At the DFT-PBEsol level, Er4Co4B3C (space group Fmmm) shows an average distance d_avg from B to the 2 nearest atoms of 1.856 angstrom.

According to DFT-r2SCAN, Cs6GaBAs4 (space group C2, monoclinic) has an average distance d_avg from B to the 2 nearest atoms of 1.878 angstrom and an average distance d_avg from Ga to the 2 nearest atoms of 2.225 angstrom.